DFT results

InGaZnO4 [P2/m], Hf on In's site next to interstitial F, with its cations ordered, on the In site with 6 O neighbours at a mean 2.19 Å, net spin 1 μB at charge +1 and 0 μB at charge 0, in a metastable form at charge +1 by DD-r2SCAN + one-dimensional multiphonon theory with HSE06 coupling (remark: one vibration describes it poorly; from an extrapolated curve; such values missed their lab check badly, and real capture can be far faster) → direct multiphonon capture cross-section at 300 K (hole capture at charge 0) 8.9e-15 cm²
amorphous Ga2O3, Ga atom (bonded to 4 O; 3.29 Å from the defect) (the lower in coupling of 2 such) at interstitial H (charge -1; as H on metal; nearest metals Ga at 1.6 Å, Ga at 1.8 Å, Ga at 3.3 Å, Ga at 3.3 Å and Ga at 3.4 Å) by r2SCAN (remark: such values missed their lab check; a learned potential made the glass; usually not the lowest form at this charge; the sign means little, as η is near 1) → quadrupole coupling C_Q of ⁷¹Ga 12.8 MHz, field-gradient asymmetry η 0.96